{"formula": "Ba2PdGe6", "sg": "P-3m1", "xc": "r2SCAN", "reflectance at a wavelength of 450 nm [%]": 47, "reflectance at a wavelength of 550 nm [%]": 50, "reflectance at a wavelength of 633 nm [%]": 51, "reflectance at a wavelength of 650 nm [%]": 52}
{"formula": "Pd1 Ti1 Zn1", "sg": "I4mm, No. 107", "xc": "r2SCAN", "reflectance at a wavelength of 450 nm [%]": 43, "reflectance at a wavelength of 550 nm [%]": 48, "reflectance at a wavelength of 633 nm [%]": 53, "reflectance at a wavelength of 650 nm [%]": 54}
{"formula": "Mg4Au2Ga3", "sg": "P-1", "xc": "r2SCAN", "reflectance at a wavelength of 450 nm [%]": 73, "reflectance at a wavelength of 550 nm [%]": 73, "reflectance at a wavelength of 633 nm [%]": 72, "reflectance at a wavelength of 650 nm [%]": 72}
{"formula": "La2 Ni1 Si3", "sg": "P6/mmm, No. 191", "xc": "r2SCAN", "reflectance at a wavelength of 450 nm [%]": 44, "reflectance at a wavelength of 550 nm [%]": 49, "reflectance at a wavelength of 633 nm [%]": 47, "reflectance at a wavelength of 650 nm [%]": 46}
{"formula": "P1 Sb4 Y5", "sg": "I4/mmm, No. 139", "xc": "r²SCAN+rVV10", "reflectance at a wavelength of 450 nm [%]": 37, "reflectance at a wavelength of 550 nm [%]": 38, "reflectance at a wavelength of 633 nm [%]": 38, "reflectance at a wavelength of 650 nm [%]": 38}
{"formula": "Ca2Pt2Ga3Ge", "sg": "Cm", "xc": "r2SCAN", "reflectance at a wavelength of 450 nm [%]": 49, "reflectance at a wavelength of 550 nm [%]": 49, "reflectance at a wavelength of 633 nm [%]": 52, "reflectance at a wavelength of 650 nm [%]": 54}
{"formula": "Au4 Mg1 Sc2 Zn1", "sg": "R-3m, No. 166", "xc": "r2SCAN", "reflectance at a wavelength of 450 nm [%]": 39, "reflectance at a wavelength of 550 nm [%]": 51, "reflectance at a wavelength of 633 nm [%]": 70, "reflectance at a wavelength of 650 nm [%]": 74}
{"formula": "As2 Pd2 Yb1", "sg": "I4/mmm, No. 139", "xc": "r2SCAN", "reflectance at a wavelength of 450 nm [%]": 43, "reflectance at a wavelength of 550 nm [%]": 48, "reflectance at a wavelength of 633 nm [%]": 49, "reflectance at a wavelength of 650 nm [%]": 48}